Computed values

NbTiMoN<sub>3</sub> [Amm2, orthorhombic], biaxial ε<sub>∥</sub> = -1.6%, (001) plane
functional: LDA
electronic density of states near the Fermi level (within about 0.2 eV): 0.166 states/eV per atom
E<sub>strain</sub>: 13.42 meV atom⁻¹
average in-plane stress (σ<sub>xx</sub> + σ<sub>yy</sub>)/2 (tensile > 0): -13.44 GPa